compound  space group  case  experiment  theory  remark  electron affinity (EA) [eV]
InGaAl2Sb4  Cm  (010) surface, 6.6 Å film  -  r2SCAN  -  4.7
ordered Hf₀.₅Zr₀.₅O₂(010)  Pmmn, no. 59  film 7.2 angstroms in thickness  -  PBEsol  -  2.5
marcasite-type FeSe2  Pnnm  (010) surface, 14.5 Å film  -  PBE  doubtful  4.9
chalcopyrite magnesium germanium arsenide(110)  -  film 4.2 angstroms in thickness  -  PBEsol  -  4.3
3C-silicon carbide(110)  -  film thickness: 4.6 Å, termination: H  -  r2SCAN+D3(BJ)  -  2.3
Hg1 Mg2 O4 Zn1(010)  Amm2, no. 38  film 15.9 angstroms in thickness  -  PBE  -  5.1
half-Heusler LiInSn(110)  -  film 4.7 angstroms in thickness  -  PBE  -  3.1
Al1 B3 N4  -  isolated sheet  -  r2SCAN  -  1.2
BN (boron nitride)  P6̄m2, no. 187  isolated sheet, 1L  BN (cubic, F-43m): electron affinity = -0.3 eV  LDA  doubtful: the pseudopotential, basis or grid may have caused an error  1.6
PbFCl  P63/mmc  (11-20) surface, 4.3 Å film  -  PBE  -  3.2
NaC  I41/acd  (110) surface, 4.8 Å film  -  HSE06@PBE  -  0.8
rhombohedral BiAlO₃(112̄0)  R3c, no. 161  film 5.4 angstroms in thickness  -  HSE06@PBE  -  2.4
cinnabar cadmium telluride(101̄0)  P3₁21, no. 152  film 17.0 angstroms in thickness  CdTe (zinc blende, F-43m): electron affinity = 4.28 eV (300 K)  r2SCAN  -  3.9
ZnI₂ (zinc diiodide)  P4₂/nmc, no. 137  isolated sheet, 1L  -  SCAN  -  3.0
ordered Sc₀.₇₅In₀.₂₅N(100)  I4/mmm, no. 139  film 9.0 angstroms in thickness  -  r2SCAN  -  2.4
ordered Sb₂Se₂.₅S₀.₅  -  isolated sheet  -  HSE03  -  4.6
SbBr₃ (antimony tribromide)  R3̄, no. 148  isolated sheet, 3 layers thick  -  r2SCAN+D4  -  3.9
Bi3 Sb1 Te6  Cm, no. 8  isolated sheet, 3 layers thick  -  LDA  -  4.7
rock-salt lead(II) telluride(001)  -  film 16.1 angstroms in thickness  PbTe (Fm-3m): electron affinity = 4.7 eV  LDA  -  4.1
AlGa2N3  Imm2  (100) surface, 9.5 Å film  -  PBEsol  -  3.9
C (carbon)  -  P(C) in a sheet, sublattice concentration 1/32  -  RPBE  -  4.2
ordered GaP₀.₄As₀.₆(010)  Cm, no. 8  film 7.9 angstroms in thickness  -  HSE06@PBE  -  3.8
Sn2ZrPtS4Se4  -  neutral Sn-on-Se antisite (next to 1 Pt and 2 Sn) in a sheet, 36-atom cell  -  PBEsol  doubtful  5.2
ordered Ge₀.₂₅Si₀.₇₅(100)  Pmn2₁, no. 31  film thickness: 11.6 Å, termination: H  -  PBEsol  -  3.7